First-principles data

formula & space group & case & method & remark & result \\
\hline
Ta$_{2}$Nb$_{2}$CrN$_{5}$ & I4mm & - & PBEsol+DMFT & not the ground state & largest lasting moment of a d shell in the paramagnet 2.909 μB; largest instantaneous moment of a d shell 3.137 μB \\
HfRhNiSn & F$\bar{4}$3m & (110) face, film thickness 9.0 Å & DFT-PBEsol & - & theoretical band gap 0.00 eV \\
Y$_{6}$CoI$_{10}$ & P$\bar{1}$ & neutral antisite Y on the I sublattice (site 3 of 5), 34-atom host supercell & Hartree-Fock & doubtful & theoretical widest gap near the Fermi level 5.746 eV; theoretical gap between filled and empty levels 5.746 eV \\
Y2Ni2Sn & Immm & (010) surface, 8.3 Å film & MACE-MPA-0 (machine-learned potential) & - & surface energy 1.19 J/m² \\